Calculated properties

| Formula | Space group | Case | Theory | Result |
|---|---|---|---|---|
| CsVS₂ | C2/c | - | vdW-DF-cx | density of states within about 0.2 eV of the Fermi level 0.635 states/eV per atom; spin polarisation near the Fermi level -56.87 %; largest spin moment on one atom 0.443 μB |
| W₂Co₃Al | Cmmm | - | OFR2 | density of states within about 0.2 eV of the Fermi level 0.695 states/eV per atom |
| Zr₂AgSi | P4/mmm | - | HISS | density of states within about 0.2 eV of the Fermi level 0.606 states/eV per atom; mean Fermi velocity 4.420 10⁵ m/s |
| LaRu2GeP | I4mm | - | HSE06 | density of states within about 0.2 eV of the Fermi level 0.332 states/eV per atom; shear modulus (Hill average) 92.97 GPa; Young's modulus (Hill average) 227.0 GPa; elastic constant C11 302.2 GPa; elastic constant C12 106.2 GPa; elastic constant C13 78.08 GPa |
| WV | Pm3̄m | - | PBEsol | density of states within about 0.2 eV of the Fermi level 0.793 states/eV per atom; mean Fermi velocity 5.930 10⁵ m/s |
| Ba₃SrN₄Br₂ | P1 | cell parameters taken from Ba₃SrN₄I₂ | r2SCAN+rVV10 | density of states within about 0.2 eV of the Fermi level 0.485 states/eV per atom |
| PdAu₂Zn | I4̄m2 | cell parameters taken from NiAu₂Zn | r2SCAN | density of states within about 0.2 eV of the Fermi level 0.227 states/eV per atom; mean Fermi velocity 11.70 10⁵ m/s; Drude plasma energy (mean over directions) 7.479 eV; Drude plasma energy (in the basal plane) 6.528 eV; Drude plasma energy (along c) 9.088 eV; resistivity times mean free path, ρλ (mean over directions) 10.43 10⁻¹⁶ Ω m² |
| LaScIn | P4/nmm | - | AM05 | density of states within about 0.2 eV of the Fermi level 1.578 states/eV per atom |